Computed values

When neutral Tl_Cl (site 2 of 2) in AgCuTl2Cl6 (I4/mmm) (30-atom cell, from the pure elements) is calculated with PET-MAD-S 1.6 (machine-learned potential) (remark: doubtful: the cell's symmetry or starting geometry may have kept it from a lower structure), the formation enthalpy is -0.15 eV.